DFT results

Co1 Rh1 Ru1 in I4mm, tetragonal; PBEsol; unit cell dimension a: 2.620 angstrom; c-axis lattice parameter: 10.82 angstrom; crystallographic density Dx: 11.76 g/cc; mean NN distance: 2.539 angstrom; minimum interatomic distance: 2.517 angstrom
ordered K0.5Na0.5AlSi in P4mm, tetragonal; r2SCAN; unit cell dimension a: 4.166 angstrom; c-axis lattice parameter: 8.065 angstrom
Fe1 Ru8 Sc6 Sn3 in P-31m, trigonal, two widely spaced dopants; r2SCAN; unit cell dimension a: 7.914 angstrom; c-axis lattice parameter: 10.81 angstrom; shortest Fe···Fe pair distance d_min: 5.407 angstrom
Ta4Nb2C5 in C2/m; r2SCAN; unit cell dimension a: 5.458 angstrom; lattice constant b: 9.444 angstrom; c-axis lattice parameter: 5.451 angstrom; lattice parameter β (conventional cell): 109.4 deg
Gd1 I1 S1, freestanding sheet; PBEsol; unit cell dimension a: 4.187 angstrom; lattice constant b: 5.326 angstrom; thickness between the outermost atoms: 6.704 angstrom
BaPdCu5P2 in P4/mmm, As substituting for P, 1 in 8; r2SCAN; unit cell dimension a: 4.171 angstrom; c-axis lattice parameter: 8.621 angstrom; ⟨dNN⟩ (dopant site, 5-fold coordination): 2.432 angstrom; volumetric strain based on volume per atom: 0.619 %
ordered Hg0.25Zn0.75Se in Pmn21, orthorhombic, Bi_Hg, site fraction 1/4; r2SCAN; unit cell dimension a: 8.235 angstrom; lattice constant b: 7.140 angstrom; c-axis lattice parameter: 6.740 angstrom; ⟨dNN⟩ (dopant site, 4-fold coordination): 2.898 angstrom; volumetric strain based on volume per atom: 2.127 %
Na2UF6 in P-3, Pb substituting for Na (site 1 of 3), 1 in 8; PBEsol; unit cell dimension a: 6.146 angstrom; c-axis lattice parameter: 7.229 angstrom; ⟨dNN⟩ (dopant site, 6-fold coordination): 2.439 angstrom; volumetric strain based on volume per atom: 2.835 %
ordered Mg0.5Hg0.5SiP2 in I-4, tetragonal, Ag_Mg, site fraction 1/8; r2SCAN; unit cell dimension a: 5.676 angstrom; c-axis lattice parameter: 10.40 angstrom; ⟨dNN⟩ (dopant site, 4-fold coordination): 2.486 angstrom; volumetric strain based on volume per atom: -0.224 %
tantalum tetratelluride (TaTe4) in C2/c, monoclinic, Ag_Ta, site fraction 1/6; r2SCAN; unit cell dimension a: 9.693 angstrom; lattice constant b: 9.490 angstrom; c-axis lattice parameter: 7.224 angstrom; ⟨dNN⟩ (dopant site, 8-fold coordination): 3.210 angstrom; volumetric strain based on volume per atom: 8.435 %
Mg2 Rh1 Sr1 in Cmcm, orthorhombic, Ca_Mg, site fraction 1/16; r2SCAN; unit cell dimension a: 4.350 angstrom; lattice constant b: 11.27 angstrom; c-axis lattice parameter: 8.105 angstrom; ⟨dNN⟩ (dopant site, 6-fold coordination): 2.988 angstrom; volumetric strain based on volume per atom: 1.407 %
Co3 La2 Ni1 Si4 in C222, orthorhombic, Zn_Co (site 1 of 3), site fraction 1/9; r2SCAN; unit cell dimension a: 5.767 angstrom; lattice constant b: 5.772 angstrom; c-axis lattice parameter: 9.872 angstrom; ⟨dNN⟩ (dopant site, 4-fold coordination): 2.460 angstrom; volumetric strain based on volume per atom: 1.059 %